Simulation summary

We ran r2SCAN meta-GGA on ZnPt3Ta2 (P4/mmm, no. 123) and found that its average Bader charge of Ta is 1.23 e, its average Bader charge of Pt is -1.01 e and its average Bader charge of Zn is 0.57 e.
We ran r2SCAN meta-GGA on LaYIr2P2O2 (P4mm) and found that its average Bader charge of La is 1.99 e, its average Bader charge of Y is 2.14 e, its average Bader charge of Ir is -0.42 e, its average Bader charge of P is -0.26 e and its average Bader charge of O is -1.38 e.
When La8Bi3As3 (C2) is calculated with r2SCAN+rVV10, the average Bader charge of La is 1.28 e, the average Bader charge of Bi is -1.61 e and the average Bader charge of As is -1.80 e.
We ran r2SCAN+U+rVV10 on CrRb2BrCl3 (Aea2, no. 41) and found that its average Bader charge of Rb is 0.87 e, its average Bader charge of Cr is 1.36 e, its average Bader charge of Br is -0.76 e and its average Bader charge of Cl is -0.78 e.
We ran r2SCAN+rVV10 on Pu2CeNa3Se6 (C2/m, no. 12) and found that its average Bader charge of Na is 0.86 e, its average Bader charge of Ce is 1.79 e, its average Bader charge of Pu is 1.74 e and its average Bader charge of Se is -1.31 e.
We ran r2SCAN meta-GGA on MgAuIn2 (Cmcm) and found that its average Bader charge of Mg is 1.53 e, its average Bader charge of Au is -1.76 e and its average Bader charge of In is 0.11 e.
When RhSr3N3 (P6_3/m, no. 176) is calculated with r2SCAN meta-GGA, the average Bader charge of Sr is 1.40 e, the average Bader charge of Rh is 0.34 e and the average Bader charge of N is -1.51 e.
We ran r2SCAN meta-GGA on BiInPt2Zr2 (I-42d, no. 122) and found that its average Bader charge of Zr is 1.73 e, its average Bader charge of Pt is -1.82 e, its average Bader charge of In is 0.26 e and its average Bader charge of Bi is -0.09 e.
When Zr3Ru2Rh (P4/mmm) is calculated with r2SCAN meta-GGA, the average Bader charge of Zr is 1.56 e, the average Bader charge of Ru is -1.56 e and the average Bader charge of Rh is -1.55 e.
When AlRh4Mn3 (Pmmm, no. 47) is calculated with r2SCAN meta-GGA, the average Bader charge of Mn is 0.82 e, the average Bader charge of Rh is -1.11 e and the average Bader charge of Al is 1.98 e.
We ran r2SCAN meta-GGA on SnAu7Cu5 (Imm2, no. 44) and found that its average Bader charge of Cu is 0.27 e, its average Bader charge of Au is -0.31 e and its average Bader charge of Sn is 0.82 e.
When In4Mg4Ba3 (Immm, no. 71) is calculated with r2SCAN meta-GGA, the average Bader charge of Ba is 1.14 e, the average Bader charge of Mg is 1.17 e and the average Bader charge of In is -2.03 e.
When AgZrSc2 (P4/mmm, no. 123) is calculated with r2SCAN meta-GGA, the average Bader charge of Sc is 1.24 e, the average Bader charge of Zr is -1.03 e and the average Bader charge of Ag is -1.45 e.
We ran r2SCAN meta-GGA on TiGd2O5 (Pnma, no. 62) and found that its average Bader charge of Gd is 2.18 e, its average Bader charge of Ti is 2.27 e and its average Bader charge of O is -1.33 e.
We ran r2SCAN+rVV10 on CoSrP (P4/nmm, no. 129) and found that its average Bader charge of Sr is 1.08 e, its average Bader charge of Co is 0.07 e and its average Bader charge of P is -1.15 e.
When TlP2 (P2_1/c, no. 14) is calculated with r2SCAN+rVV10, the average Bader charge of Tl is 0.36 e and the average Bader charge of P is -0.18 e.
When MgCuZn3 (Cmcm) is calculated with r2SCAN meta-GGA, the average Bader charge of Mg is 1.56 e, the average Bader charge of Cu is -0.54 e and the average Bader charge of Zn is -0.34 e.
When Zr2Rh6C (Fm-3m) is calculated with r2SCAN meta-GGA, the average Bader charge of Zr is 1.80 e, the average Bader charge of Rh is -0.49 e and the average Bader charge of C is -0.64 e.
We ran r2SCAN meta-GGA on MnSrGe3 (P6_3/mmc, no. 194) and found that its average Bader charge of Sr is 1.34 e, its average Bader charge of Mn is 0.52 e and its average Bader charge of Ge is -0.62 e.
We ran r2SCAN meta-GGA on Ca2Pt3AgGa4 (P-4m2) and found that its average Bader charge of Ca is 1.47 e, its average Bader charge of Pt is -1.41 e, its average Bader charge of Ag is -0.34 e and its average Bader charge of Ga is 0.41 e.
When Sn2Al3RuY3 (P-62m, no. 189) is calculated with r2SCAN meta-GGA, the average Bader charge of Y is 1.60 e, the average Bader charge of Ru is -3.30 e, the average Bader charge of Al is 0.85 e and the average Bader charge of Sn is -2.02 e.
We ran r2SCAN+U+rVV10 on FeYTlCl6 (C2, no. 5) and found that its average Bader charge of Tl is 0.80 e, its average Bader charge of Y is 2.18 e, its average Bader charge of Fe is 1.38 e and its average Bader charge of Cl is -0.73 e.
When Cs3ClF6 (Immm, no. 71) is calculated with r2SCAN meta-GGA, the average Bader charge of Cs is 0.91 e, the average Bader charge of Cl is 1.16 e and the average Bader charge of F is -0.65 e.
When HfSe2IBr (P-1) is calculated with r2SCAN+rVV10, the average Bader charge of Hf is 2.05 e, the average Bader charge of Se is -0.45 e, the average Bader charge of I is -0.53 e and the average Bader charge of Br is -0.63 e.